tetragonal CuCrZrS$_{4}$ (P4$_{1}$22) by hybrid DFT (HSE06) => computed E$_{g}$ (direct) 1.11 eV
rhombohedral Ca$_{3}$Fe$_{2}$(SeO$_{3}$)$_{6}$ (R$\bar{3}$c) by r2SCAN+U => computed E$_{g}$ (direct) 2.49 eV
monoclinic K$_{3}$BN$_{2}$ (P2$_{1}$/c), ISPIN = 1 by DFT (r2SCAN) => computed E$_{g}$ (direct) 2.10 eV
triclinic Fe$_{3}$Si$_{4}$O$_{12}$ (P$\bar{1}$) by r2SCAN+U+rVV10 => computed E$_{g}$ (direct) 1.36 eV
2H-SiC by hybrid DFT (HSE06) => computed E$_{g}$ (direct) 5.06 eV [experiment: SiC (3C, F-43m): smallest direct gap = 6.0 eV (298 K)]
orthorhombic Sr$_{3}$O$_{2}$(SO$_{4}$) (Cmc2$_{1}$) by DFT (r2SCAN) => computed E$_{g}$ (direct) 3.01 eV
tetragonal Cu$_{3}$Zn$_{2}$Ga$_{3}$S$_{8}$ (P$\bar{4}$) by hybrid DFT (HSE06) => computed E$_{g}$ (direct) 2.28 eV, computed band gap including spin-orbit coupling 2.27 eV
orthorhombic La$_{2}$Re$_{3}$O$_{9}$ (Imma) by hybrid DFT (HSE06) => computed E$_{g}$ (direct) 2.33 eV, ρ 8.86 g cm⁻³, energy relative to the most stable decomposition products 103 meV/atom
monoclinic Cu$_{3}$HgMnSbO$_{6}$ (C2) by r2SCAN+U => computed E$_{g}$ (direct) 0.47 eV
orthorhombic LiSiPS (Pca2$_{1}$) by hybrid DFT (HSE06) => computed E$_{g}$ (direct) 3.53 eV
tetragonal Sr$_{6}$ZrTi$_{3}$Tc$_{2}$O$_{18}$ (I4) by r2SCAN+U => computed E$_{g}$ (direct) 1.63 eV
trigonal SrCa$_{2}$O$_{3}$ (P$\bar{3}$m1) by hybrid DFT (HSE06) => computed E$_{g}$ (direct) 5.31 eV
orthorhombic Ba$_{2}$Ir$_{2}$S$_{5}$ (Pca2$_{1}$) by DFT (r2SCAN) => computed E$_{g}$ (direct) 1.07 eV
LiAg2VO4 (Pmn21) by DFT (r2SCAN) => computed E$_{g}$ (direct) 1.99 eV
orthorhombic Ba$_{3}$P$_{2}$F$_{4}$ (C222$_{1}$) by hybrid DFT (HSE06) => computed E$_{g}$ (direct) 1.13 eV, computed band gap including spin-orbit coupling 1.13 eV
rhombohedral BaHg$_{2}$(AsO$_{4}$)$_{2}$ (R$\bar{3}$) by hybrid DFT (HSE06) => computed E$_{g}$ (direct) 2.64 eV
monoclinic Al$_{7}$O$_{2}$F$_{17}$ (C2) by DFT (r2SCAN) => computed E$_{g}$ (direct) 6.87 eV
cubic Ac$_{2}$Ge$_{3}$O$_{9}$ (I23) by hybrid DFT (HSE06) => computed E$_{g}$ (direct) 3.48 eV
triclinic HgZn$_{2}$In$_{4}$Se$_{9}$ (P1) by hybrid DFT (HSE06) => computed E$_{g}$ (direct) 1.66 eV
Ru2VO7 (P21/c) by r2SCAN+rVV10 => computed E$_{g}$ (direct) 0.30 eV
rhombohedral SrFe$_{4}$V$_{2}$O$_{12}$ (R3m) by r2SCANh => computed E$_{g}$ (direct) 2.82 eV, ρ 4.22 g cm⁻³, energy relative to the most stable decomposition products 48 meV/atom
rhombohedral Ba$_{2}$NiSbO$_{6}$ (R$\bar{3}$m) by DFT (r2SCAN) => computed E$_{g}$ (direct) 1.21 eV
half-Heusler LiCaAs (F$\bar{4}$3m) by hybrid DFT (HSE06) => computed E$_{g}$ (direct) 2.83 eV, computed band gap including spin-orbit coupling 2.37 eV, ρ 2.75 g cm⁻³, energy relative to the most stable decomposition products 99 meV/atom
orthorhombic Cd$_{2}$Sc$_{2}$O$_{5}$ (Pmn2$_{1}$) by DFT (r2SCAN) => computed E$_{g}$ (direct) 2.44 eV